Simulation summary

LiSrInO3 (space group P21/m) | HSE | calculated lowest direct bandgap: 4.32 eV | calculated Eg (with SOC): 4.25 eV
Nb2PdTe6 (niobium palladium telluride) (space group C2/m, no. 12) | r²SCAN+rVV10 | shortest Pd–Te distance: 2.62 Å | shortest Nb–Te distance: 2.80 Å